Calculated properties

compound, symmetry, case, functional, calculated energy band gap [eV]
Au4Ti, "I4/m, no. 87", +2.4% equibiaxial strain in (110), AM05, 0.00
Mo6RuAl, Pm-3, -, DFT-HSE06, 0.00
CoLaRh, "Imma, no. 74", at the lattice parameters of LaIrRh, DFT-r2SCAN, 0.00
Al2NP, R3m, -3% biaxial strain in the (0001) plane, HSEsol, 0.00